Calculated properties

Crystal; Space group; System; Method; Electron affinity [eV]
monoclinic ordered Si₀.₅Ge₀.₅; Cm, no. 8; (010) slab, d_slab = 7.9 Å, hydrogen termination; HSEsol; 3.3
hexagonal BAs; P6̄m2, no. 187; atomically thin sheet, layer count 1; vdW-DF2; 4.1